DFT results

Q: What does r2SCAN+rVV10//rev-vdW-DF2 give for the reaction Ru(dmpd)2* → Ru(CH3C(CH)CHC(CH2)CH3)(dmpd)* + H* on Ru(10-15) precovered with 5.9 NH per nm² (1.69 nm² cell, dmpd: 2,4-dimethylpentadienyl) (remark: the same calculation in rev-vdW-DF2 missed its lab check on clean surfaces' barriers; the layer rearranges into a higher form than its reference, and a lower one may exist; the search may have missed a lower arrangement of the layer; it binds differently on the clean surface)?
A: The change in apparent activation energy relative to the clean surface, both measured from the gas phase is 3.32 eV.

Q: What does r2SCAN+rVV10//rev-vdW-DF2 give for the reaction Rh(CH2CHCHCH2)(Cp)* → Rh(CH2CHCCH2)(Cp)* + H* on Rh(111) precovered with 10.2 O per nm² (1.57 nm² surface supercell) (remark: the same calculation in rev-vdW-DF2 missed its lab check on clean surfaces' barriers; the slab's lower magnetic state isn't used; it binds differently on the clean surface)?
A: The change in apparent activation energy relative to the clean surface, both measured from the gas phase is 1.92 eV.